Calculations on an O atom (neighbours Ga at 1.90 Å (which has 4 O), Ga at 1.93 Å (4 O), Ga at 1.99 Å (4 O); 2.31 Å from the defect) at an O vacancy holding one H (charge +1; as H on metal; the missing O was bonded to 3 Ga; nearest metals Ga at 1.7 Å, Ga at 2.0 Å, Ga at 2.0 Å, Ga at 2.9 Å and Ga at 3.1 Å) in glassy Ga2O3 with LAK ΔSCF on r²SCAN geometries (remark: not checked against measurements; a learned potential made the glass; without the cell's charged background, about 0.2 eV higher per unit of positive charge) yield an O 1s core-level shift (CLS) from the mean O binding energy in the pristine film of 1.20 eV.

Calculations on gaseous CH3OCHC(CH3)2OH with ωB97M-V//ωB97X-D3(BJ) (remark: not checked against measurements) yield an adiabatic electron affinity of 0.38 eV.

With r²SCAN-D4//ωB97X-D3(BJ), we obtain for the gas-phase dissociative electron attachment e⁻ + MoO2(OMe)2 → MoO(OMe)2⁻ + O (remark: not checked against measurements) a thermochemical reaction threshold ΔE(0 K) of 6.01 eV.

With transition-state theory with Eckart tunneling on ωB97M-V//ωB97X-D3(BJ), we obtain for the gas-phase protolysis IrCp(CO)2 + HCl → IrCl(CO)2 + CpH (remark: this method missed its lab check on rates; a lower saddle may exist) a common logarithm of the limiting high-pressure reaction probability per collision at 100 °C of -23.4, a common logarithm of the limiting high-pressure reaction probability per collision at 200 °C of -19.4, a common logarithm of the limiting high-pressure reaction probability per collision at 300 °C of -16.8 and a common logarithm of the limiting high-pressure reaction probability per collision at 400 °C of -14.9.

With one-shot HSE06 on r²SCAN+rVV10 orbitals and geometries, we obtain for a free-standing (101) film of 8 cation layers cut from polar orthorhombic (Pca21) HfO2 (polar axis c, with 1 × (O added as a peroxide) on each face per 36 Å² cell) (remark: not checked against measurements; it may have no barrier to the lower form; only metastable; the k-mesh can miss a band edge) an ionization energy I at the face with positive polarization charge of 5.63 eV, an ionisation energy at the polarisation's negative face of 7.79 eV, an electron affinity (positive polarization face) of 2.06 eV, an Eea (negatively polarised face) of 4.21 eV and a calculated energy band gap (counting any surface states) of 3.57 eV.

Calculations on an O atom (in CH3O3S; bonded to S; accepting an H bond from O) of reacted MeSO3H (split into CH3O3S (on Zr) and H (on O)) on hydroxylated m-ZrO2(-111) at a bridging OH coverage of 4.5 nm⁻² (areal coverage of 0.75 per square nanometer) with r²SCAN on r²SCAN+rVV10 geometries (remark: other products may be lower) yield an O Bader charge (ground state) of -1.34 e, an O Bader charge (core-hole state, incl. hole charge) of -0.74 e and a screening electrons gained by the adsorbate with the core hole (Bader count, which overstates charge transfer) of 0.14.

Calculations on Mo(C6H6)2 on Mo(110) with rev-vdW-DF2 (remark: this method missed its lab check on binding energies) yield a harmonic-oscillator adsorption free energy at 10 Pa, 200 °C of -0.88 eV, a harmonic-oscillator adsorption free energy at 10 Pa, 300 °C of -0.63 eV and a harmonic-oscillator adsorption free energy at 10 Pa, 400 °C of -0.39 eV.

With r²SCAN+rVV10, we obtain for a free-standing (100) film of 6 cation layers cut from antipolar orthorhombic (Pbca) Hf0.5Zr0.5O2 (indexed on a 10.0 × 5.2 × 5.1 Å cell, Hf and Zr in alternate planes, with 2 × (O replaced by NH) on each face per 27 Å² cell) (remark: the same calculation in HSE06 missed its lab check; sensitive to the arrangement of H; the k-mesh can miss a band edge) an ionisation energy I from bulk Ev (mean of top and bottom faces) of 6.30 eV.